a vacuum-separated ZrO₂ (111) slab containing 5 cation layers and constructed from the monoclinic structure (space group P21/c) (4 O replaced by NH on each surface per 49 Å² cell) was studied in r2SCAN+rVV10 (remark: not checked against measurements), where its surface stress f along the 7.33 Å cell axis (f > 0 for tension) equals 3.26 N/m, its surface stress component perpendicular to the 7.33 Å axis (positive in tension) equals 1.23 N/m and its surface shear stress magnitude along the 7.33 Å cell vector equals 0.82 N/m.